Within r2SCAN on HSE06 geometries, antisite nitrogen on the boron sublattice next to antisite boron on the nitrogen sublattice in h-BN [P6₃/mmc, #194] (at the measured lattice, charge +1, spin 1/2, about Cs symmetry, nucleus: B with 3 N at 1.44 to 1.54 Å, 1.54 Å from the atom with the most spin) is found to have a ¹¹B nuclear quadrupole coupling eQV_zz/h of 3.22 MHz and a spin density integrated over the atom's Voronoi cell of -0.001 electrons.